Q: What does DFT (PBEsol) give for tetragonal FePt2Ni (P4/mmm)?
A: The formation energy is -0.2 eV per atom.